Q: What does HSE06 hybrid DFT give for Na2MoOF5 (I4mm)?
A: The D_calc is 2.666 g/cm^3, the average nearest-neighbor distance is 1.989 Å, the lattice parameter a is 5.740 Å, the cell parameter along the c axis is 9.564 Å and the average distance from the Na site to its 12 nearest neighbors is 3.034 Å.

Task: estimate the r2SCAN meta-GGA result for LaTiPt2Al (No. 119).
Answer: D_calc 9.991 g/cm^3, average nearest-neighbor distance 2.714 Å, lattice parameter a 4.173 Å, cell parameter along the c axis 11.53 Å and average distance from the La site to its 16 nearest neighbors 3.405 Å

Q: What does r2SCAN meta-GGA give for YCuS2 (R-3m)?
A: The D_calc is 3.534 g/cm^3, the average nearest-neighbor distance is 2.273 Å, the lattice parameter a is 4.084 Å, the cell parameter along the c axis is 21.13 Å and the mean radius of the first coordination shell around the sulfur site is 2.116 Å.

Task: estimate the DFT (PBEsol) result for MgCu2SnTe4 (No. 121).
Answer: D_calc 5.518 g/cm^3, average nearest-neighbor distance 2.617 Å, lattice parameter a 6.189 Å, cell parameter along the c axis 12.27 Å and average distance from the Sn site to its 4 nearest neighbors 2.800 Å

Q: What does r2SCAN meta-GGA give for In3AlP3As (No. 38)?
A: The D_calc is 4.482 g/cm^3, the average nearest-neighbor distance is 2.472 Å, the lattice parameter a is 4.140 Å, the unit-cell edge length b is 8.256 Å, the cell parameter along the c axis is 11.69 Å and the average distance from the Al site to its 4 nearest neighbors is 2.442 Å.

Task: estimate the r2SCAN meta-GGA result for CuCNO (No. 186).
Answer: D_calc 3.590 g/cm^3, average nearest-neighbor distance 1.346 Å, lattice parameter a 3.209 Å, cell parameter along the c axis 10.95 Å and mean radius of the first coordination shell around the oxygen site 1.248 Å

Task: estimate the HSE06 hybrid DFT result for Na2AsF5 (No. 107).
Answer: D_calc 3.114 g/cm^3, average nearest-neighbor distance 2.024 Å, lattice parameter a 5.812 Å, cell parameter along the c axis 6.816 Å and average distance from the Na site to its 10 nearest neighbors 2.732 Å

Task: estimate the r2SCAN meta-GGA result for GeSnSSe (No. 166).
Answer: D_calc 5.382 g/cm^3, average nearest-neighbor distance 2.816 Å, lattice parameter a 4.036 Å, cell parameter along the c axis 39.68 Å and average distance from the Ge site to its 6 nearest neighbors 2.794 Å

Task: estimate the r2SCAN meta-GGA result for Zr3RuCd2 (P4/mmm).
Answer: D_calc 8.215 g/cm^3, average nearest-neighbor distance 2.934 Å, lattice parameter a 3.258 Å, cell parameter along the c axis 11.41 Å and mean radius of the first coordination shell around the zirconium site 3.089 Å

Q: What does r²SCAN+rVV10 give for Ga2Se3 (gallium(III) selenide) (No. 62)?
A: The D_calc is 4.835 g/cm^3, the average nearest-neighbor distance is 2.397 Å, the lattice parameter a is 13.69 Å, the unit-cell edge length b is 3.688 Å, the cell parameter along the c axis is 10.24 Å and the mean radius of the first coordination shell around the gallium site is 2.494 Å.

Q: What does r2SCAN meta-GGA give for Mg3Cu2In (No. 123) ((001) biaxial strain, ε = -1.5%)?
A: The D_calc is 5.023 g/cm^3, the average nearest-neighbor distance is 2.746 Å and the distance from indium to the closest atom in its first coordination shell is 3.052 Å.

Task: estimate the r²SCAN+D3(BJ) result for GaSb3SeTe5 (No. 6).
Answer: D_calc 6.226 g/cm^3, average nearest-neighbor distance 2.850 Å, lattice parameter a 7.285 Å, unit-cell edge length b 4.139 Å, cell parameter along the c axis 10.38 Å and β (conventional cell) 101.1 deg

Task: estimate the r2SCAN meta-GGA result for AlGa3N4 (No. 221).
Answer: D_calc 6.635 g/cm^3, average nearest-neighbor distance 2.091 Å, lattice parameter a 4.182 Å, mean Al–neighbor distance (6 nearest neighbors) 2.091 Å and mean Ga–neighbor distance (6 nearest neighbors) 2.091 Å

Task: estimate the DFT (PBEsol) result for Mo2Cu3Ni (No. 187).
Answer: D_calc 9.562 g/cm^3, average nearest-neighbor distance 2.550 Å, lattice parameter a 2.612 Å, cell parameter along the c axis 12.97 Å and average distance from the Cu site to its 12 nearest neighbors 2.624 Å

Q: What does r2SCAN meta-GGA give for Fe3RuCu2Al6 (I4mm)?
A: The D_calc is 6.098 g/cm^3, the average nearest-neighbor distance is 2.509 Å, the lattice parameter a is 4.209 Å, the cell parameter along the c axis is 17.14 Å, the mean Fe–neighbor distance (14 nearest neighbors) is 2.696 Å and the mean Ru–neighbor distance (14 nearest neighbors) is 2.705 Å.

Q: What does r2SCAN meta-GGA give for Ta2W2Ti (I4mm)?
A: The D_calc is 15.37 g/cm^3, the average nearest-neighbor distance is 2.750 Å, the lattice parameter a is 3.238 Å, the cell parameter along the c axis is 16.02 Å and the average distance from the Ti site to its 8 nearest neighbors is 2.811 Å.